DFT results

Fe$_8$GaTa$_3$ (P3m1) | r2SCAN meta-GGA | mass per unit volume: 11.11 g/cc | ΔE vs. competing phases: 60 meV atom⁻¹ | energy of cohesion: 5.40 eV per atom | density of states at the Fermi level: 0.56 per eV per atom
cation-ordered orthorhombic zinc titanium nitride | r2SCAN+rVV10 | mass per unit volume: 4.94 g/cc | ΔE vs. competing phases: -40 meV atom⁻¹ | energy of cohesion: 5.15 eV per atom
Zr27Ti26WC54 (P-1) | r2SCAN meta-GGA | mass per unit volume: 6.01 g/cc | ΔE vs. competing phases: 61 meV atom⁻¹ | energy of cohesion: 7.35 eV per atom | density of states at the Fermi level: 0.14 per eV per atom
CuMg$_3$Sn$_3$Zn$_2$ (P3m1) | r2SCAN meta-GGA | mass per unit volume: 5.52 g/cc | ΔE vs. competing phases: 9 meV atom⁻¹ | energy of cohesion: 2.58 eV per atom | density of states at the Fermi level: 0.19 per eV per atom
Ga$_{10}$La$_3$Li (Pmmm) | r2SCAN+rVV10 | mass per unit volume: 6.43 g/cc | ΔE vs. competing phases: 33 meV atom⁻¹ | energy of cohesion: 3.80 eV per atom | density of states at the Fermi level: 0.30 per eV per atom
CuGa$_2$Pr (Cmmm) | r2SCAN meta-GGA | mass per unit volume: 7.23 g/cc | ΔE vs. competing phases: 31 meV atom⁻¹ | density of states at the Fermi level: 0.58 per eV per atom
Fe2Ni3 (C2/m) | r2SCAN meta-GGA | mass per unit volume: 8.62 g/cc | ΔE vs. competing phases: 41 meV atom⁻¹ | energy of cohesion: 4.73 eV per atom | density of states at the Fermi level: 0.66 per eV per atom
CaPb3Te4 (Cmmm) | r2SCAN meta-GGA | mass per unit volume: 7.06 g/cc | ΔE vs. competing phases: 13 meV atom⁻¹ | energy of cohesion: 3.30 eV per atom
BGGS (P1) | r2SCAN meta-GGA | mass per unit volume: 3.80 g/cc | ΔE vs. competing phases: -9 meV atom⁻¹ | energy of cohesion: 4.04 eV per atom [measured: BaGa2GeS6 (trigonal, R3): density 3.89 g/cm³ (calculated from lattice parameters, X-ray)]
AlNaNi$_2$ (P6$_3$/mmc) | r2SCAN meta-GGA | mass per unit volume: 3.76 g/cc | ΔE vs. competing phases: 401 meV atom⁻¹ | energy of cohesion: 3.48 eV per atom | density of states at the Fermi level: 0.56 per eV per atom
Fe$_2$P$_2$Rb (I4/mmm) | r2SCAN meta-GGA | mass per unit volume: 4.15 g/cc | ΔE vs. competing phases: -62 meV atom⁻¹ | energy of cohesion: 3.87 eV per atom
O$_2$ZnZr$_4$ (Cmcm) | r2SCAN meta-GGA | mass per unit volume: 7.10 g/cc | ΔE vs. competing phases: 83 meV atom⁻¹ | energy of cohesion: 5.97 eV per atom | density of states at the Fermi level: 0.40 per eV per atom
Ge$_3$Nd$_5$O (P6$_3$/mcm) | r2SCAN meta-GGA | mass per unit volume: 7.25 g/cc | density of states at the Fermi level: 0.391 per eV per atom
Au$_2$LaPd$_4$ (I4/mmm) | r2SCAN meta-GGA | mass per unit volume: 12.45 g/cc | ΔE vs. competing phases: 20 meV atom⁻¹ | energy of cohesion: 4.44 eV per atom | density of states at the Fermi level: 0.37 per eV per atom
BaCoO$_2$ (P3$_1$21) | r2SCAN+U | mass per unit volume: 5.63 g/cc | ΔE vs. competing phases: -2 meV atom⁻¹
C$_2$RhSr$_2$ (P-3m1) | r2SCAN meta-GGA | mass per unit volume: 4.79 g/cc | ΔE vs. competing phases: -56 meV atom⁻¹ | energy of cohesion: 5.14 eV per atom | density of states at the Fermi level: 0.56 per eV per atom
K2Mg3SiP4 (C222) | r2SCAN+rVV10 | mass per unit volume: 2.13 g/cc | ΔE vs. competing phases: 28 meV atom⁻¹ | energy of cohesion: 3.32 eV per atom
MgAuO2 (Cmmm) | r2SCAN meta-GGA | mass per unit volume: 8.79 g/cc | ΔE vs. competing phases: 68 meV atom⁻¹ | energy of cohesion: 4.19 eV per atom | density of states at the Fermi level: 0.12 per eV per atom
MgNa$_2$SnTe$_4$ (I222) | r2SCAN+rVV10 | mass per unit volume: 4.73 g/cc | energy of cohesion: 2.96 eV per atom
GaNiRh (C2/m) | r2SCAN meta-GGA | mass per unit volume: 10.10 g/cc | ΔE vs. competing phases: 61 meV atom⁻¹ | energy of cohesion: 4.72 eV per atom | density of states at the Fermi level: 0.50 per eV per atom
Co$_3$GeMn$_2$ (P-3m1) | r2SCAN meta-GGA | mass per unit volume: 8.66 g/cc | ΔE vs. competing phases: 19 meV atom⁻¹ | energy of cohesion: 4.31 eV per atom | density of states at the Fermi level: 0.45 per eV per atom
MgO$_4$Zn$_3$ (Cm) | r2SCAN+rVV10 | mass per unit volume: 5.03 g/cc | ΔE vs. competing phases: 31 meV atom⁻¹ | energy of cohesion: 4.24 eV per atom
Br$_2$K$_2$Na$_2$O (I4/mmm) | r2SCAN+rVV10 | mass per unit volume: 2.87 g/cc | ΔE vs. competing phases: 35 meV atom⁻¹ | energy of cohesion: 3.11 eV per atom
HfMn$_3$ (P3m1), spin polarization neglected | r2SCAN meta-GGA | mass per unit volume: 10.98 g/cc | energy of cohesion: 3.78 eV per atom | density of states at the Fermi level: 1.622 per eV per atom
rhombohedral AlBiO$_3$ | r2SCAN meta-GGA | mass per unit volume: 8.47 g/cc | ΔE vs. competing phases: 53 meV atom⁻¹ | energy of cohesion: 5.14 eV per atom [measured: density 8.201 g/cm³ (perovskite, from unit-cell volume)]
Ca$_3$O$_9$Sc$_4$ (R3) | r2SCAN meta-GGA | mass per unit volume: 3.57 g/cc | ΔE vs. competing phases: 81 meV atom⁻¹ | energy of cohesion: 6.55 eV per atom
Al$_4$Cu$_8$In$_4$STe$_{15}$ (P1) | r2SCAN meta-GGA | mass per unit volume: 5.56 g/cc | ΔE vs. competing phases: 22 meV atom⁻¹ | energy of cohesion: 3.29 eV per atom
AsBeCa$_2$P (C2/m) | r2SCAN+rVV10 | mass per unit volume: 3.12 g/cc | ΔE vs. competing phases: 0 meV atom⁻¹ | energy of cohesion: 4.13 eV per atom
MgPd (P4/mmm) | revTPSS | mass per unit volume: 6.96 g/cc | density of states at the Fermi level: 0.25 per eV per atom
Ge$_3$Hf$_3$Ni (C2/m) | r2SCAN meta-GGA | mass per unit volume: 11.43 g/cc | ΔE vs. competing phases: 17 meV atom⁻¹ | energy of cohesion: 5.78 eV per atom | density of states at the Fermi level: 0.42 per eV per atom
As$_2$AuLa (Fmm2) | r2SCAN meta-GGA | mass per unit volume: 8.90 g/cc | ΔE vs. competing phases: 20 meV atom⁻¹ | energy of cohesion: 4.19 eV per atom | density of states at the Fermi level: 0.18 per eV per atom
Cd$_{16}$Mg$_7$Se$_{32}$WZn$_8$ (P1) | r2SCAN+rVV10 | mass per unit volume: 5.16 g/cc | ΔE vs. competing phases: 76 meV atom⁻¹ | energy of cohesion: 3.05 eV per atom | density of states at the Fermi level: 0.00 per eV per atom